{"compound": "CH2 on fluorinated α-Al2O3(0001), bridging F density 15.3 × 10¹⁴ cm⁻²", "system": "coverage 0.73 × 10¹⁴ cm⁻², molecular state", "method": "r²SCAN+rVV10", "remark": "at best metastable, as a reacted form is lower in r2SCAN+rVV10; a bond of the surface opens", "closest bonding distance of adsorbate C to surface Al [Å]": 1.97, "closest bonding distance of adsorbate C to surface F [Å]": 1.49, "largest change in C-H bond length on adsorption [Å]": 0.011}
{"compound": "zircon (O4SiZr)", "system": "interstitial W atom (W_{i})", "method": "G₀W₀@r²SCAN + r²SCAN relaxation energies", "remark": "a lower state may be missing; spin-orbit coupling matters here, and is left out; less sure for a partly filled d or f shell; the carriers may be the host's own; a charge may not be stable; the host's gap may be too narrow; not converged with the cell's size; not checked against measurements", "ε(-2/-4) − Ev [eV]": 6.44}